Computed values

Crystal & Space group & System & Method & Remark & Result \\
\hline
clean β-Ga2O3(010) slab & - & O atom (bonded to C; O-C 1.14 Å; one of 3 alike) of intact adsorbed Mo(CO)6, 0.73 nm⁻² coverage & r2SCAN+rVV10 & the surface is metastable, as it has a lower form & vertical offset Δz from the highest non-H atom of the pre-adsorption surface 2.5 Å \\
GaSb (F-43m) with Mg replacing 1.56% of the Ga atoms (2.7×10²⁰ cm⁻³) & - & ordered neutral dopants, r2SCAN+rVV10 lattice parameters of the pristine host, spin-orbit coupling neglected & DFT (r2SCAN) & not checked against measurements & number of mobile holes per impurity atom 1 \\
GaF3(01-12) surface at a six-coordinate site & - & reaction Ga* + F* + HCOOH(g) → Ga(HCOO)* + HF(g) at a top Ga atom (originally bonded to 6 F), 2.01 nm² slab cell & r2SCAN+rVV10 & not checked against measurements; a state may be metastable & reaction energy of ligand uptake -1.15 eV \\
cation-anion co-doped m-ZrO2 (P21/c), Y on 3.12% of cation sites, H on 1.56% of anion sites & - & cell and ions relaxed to zero stress, single Zr31YO63H SQS cell & DFT (PBEsol) & not checked against measurements & shortest cell edge in the pseudocubic setting 5.139 Å; intermediate pseudo-cubic cell parameter 5.210 Å; maximum pseudocubic lattice parameter 5.305 Å \\
monoclinic ZrO2 & P21/c & F on O's site next to Nb on Zr's site, charge +1, spin 1/2, on the O site with 3 Zr at a mean 2.09 Å, about C1 symmetry, nucleus: O with 1 Nb at 1.99 Å and 2 Zr at 2.11 to 2.18 Å, 1.99 Å from the atom with the most spin & DD-PBE0 on HSE06 geometries & - & ¹⁷O A_iso 3.01 MHz; uniaxial hyperfine constant b of the oxygen-17 nucleus (A∥ = a + 2b) -2.31 MHz; ¹⁷O quadrupole coupling constant -1.53 MHz; N↑ − N↓ in the atom's Voronoi cell 0.019 electrons \\
o-Hf0.5Zr0.5O2 (Pca2_1) anion-doped with Se on 1.56% of the anion sublattice & - & cell and ions relaxed to zero stress, single Hf16Zr16O63Se SQS cell & DFT (LDA) & not checked against measurements & cell length a 5.211 Å; b-axis lattice constant 5.026 Å; c-axis length 5.038 Å \\
hydroxylated α-cristobalite SiO2(101) (single silanols, 4.9 OH/nm²) & - & band of the O-H stretch of OH bonded to Hf (the highest in wavenumber of 3 such; one mode per cell) at the reacting site before the step Hf-O-H* + AlMe3 → Hf-O-AlMe2* + CH4 (earlier: HfCl4 binds at O-H and loses Cl as HCl, then H2O replaces the grafted group's Cl with OH, releasing HCl (three times)), 1.6 nm² per periodic cell & DFT (PBEsol) & - & average bond length for the stretching mode 0.964 Å \\
Ga on As's site near the interface of Al2O3 on In0.5Ga0.5As(110) & - & 9.1 Å into the In0.5Ga0.5As from interface 2, the lower (110) face of In0.5Ga0.5As against Al2O3, at a site bonded to 2 Ga + 2 In & hybrid DFT (HSE06) & one site in one model; shallow levels aren't counted & most stable defect charge state with the Fermi energy at the valence-band maximum of In0.5Ga0.5As 0.00 e; charge state with the lowest formation energy for EF at the CBM of In0.5Ga0.5As -1 e \\